[r²SCAN] MgAg2In (P4/mmm): width of the photon-energy range with hyperbolic dispersion = 0.00 eV, mean imaginary part of the interband dielectric function from 800 to 2500 nm = 39
[r²SCAN] Y2AgZnAs2O2 (P-4m2): enthalpy of formation = -1.9 eV per atom
[r²SCAN] CaPd2Sb2 (P4/nmm): real part of the dielectric constant at a wavelength of 633 nm = -7.1, absorptive part ε2 of the complex permittivity for 633 nm light = 7.7
[r²SCAN shifted to the HSE06 gap] K4Sc3GaO8 (R-3m): direct absorption onset at α = 1 μm⁻¹ = 5.04 eV, calculated absorption onset relative to the band gap = 0.07 eV, direct absorption onset at α = 10 μm⁻¹ = 5.96 eV, direct absorption coefficient at 589 nm = 0.00 per μm, ideal solar cell efficiency for a 0.5 μm thick absorber with direct absorption only = 0.0 %